Computed values

| compound | space group | case | theory | remark | d(O–Ge) at the defect [Å] |
|---|---|---|---|---|---|
| hexagonal lanthanum oxide | P-3m1 | Ge–O defect pair (Ge_La–O_i), charge state -1, C1 symmetry, close to Cs | RPBE at r²SCAN's lattice | the structure may be metastable in r2SCAN; the structure changed as it relaxed | 1.757 |